According to the Boltzmann equation for a metal (r²SCAN, scaled by Ziman's formula, with PBEsol's spin-orbit correction), LuScTe₂ (space group P3̄m1, No. 164) (spin-orbit: if heavy) has a ρph(77 K) from Ziman's formula (r2SCAN, with any SOC correction) of 9.28 micro-ohm cm.
According to r2SCAN, Pt₄ZnSi₃ (space group Pm, No. 6) has an elastic shear modulus of 69 GPa and an E of 184 GPa.
At the r2SCAN level, C₁₄H₃F₄ (space group P6̄, No. 174) shows a calculated Eg of 0.00 eV.
According to r²SCAN+U, V₂Si₂O₇ (space group P3̄1m, No. 162) has a heat of formation of -2.83 eV/atom.
At the HSE06 level, NaNbO₂ (space group P6₃/mmc, No. 194) shows a magnetization M of 0.00 Bohr magnetons per atom.
According to r2SCAN, CaMnB₄ (space group Cmmm, No. 65) has a volume per atom of 9.7 Å³ per atom.
At the r²SCAN, with independent particles level, Re₃H (space group P3̄1m, No. 162) shows a 365 nm k value of the film of 3.46 and an optical constant n of the film at a wavelength of 365 nm of 4.28.
At the r2SCAN level, the MnRh₂O₄(211) surface (space group Fd3̄m, No. 227) (remark: may be polar) shows a surface energy γ of 1.68 J/m².